DFT results

PET-MAD-S 1.6 (machine-learned potential) gives V6BiSb3 (space group R3m) (remark: doubtful: the cell and its end members may not have kept one structure) an energy of mixing from V3Sb2 and V3Bi2 in the R-3m structure of 8.085 meV/atom.